First-principles data

According to PBE+D3(BJ), trigonal SnTaSe4 in P-3m1 has a lattice parameter a of 3.646 Å and a lattice parameter c of 12.15 Å. According to PBE+D3(BJ), monoclinic ordered GeAs0.5P0.5 in Cm has a lattice parameter a of 14.96 Å, a lattice parameter b of 3.754 Å, a lattice parameter c of 9.216 Å, a mass density of 4.891 g cm⁻³, a mean nearest-neighbour distance of 2.398 Å and an angle β between the conventional lattice vectors a and c of 98.62 °.